Computed values

compound & space group & case & theory & result \\
\hline
Cr2FeNi3 & P4/mmm & - & PBEsol+DMFT & highest long-lived on-site d-electron moment in the paramagnetic (PM) phase 1.988 μ_B; largest unscreened (instantaneous) d-shell local moment 2.447 μ_B \\
F$_6$PtTl$_2$ & #164 & -1.5% uniaxial strain along [1-100] & DFT-r2SCAN & calculated E$_g$ (direct) 2.650 eV \\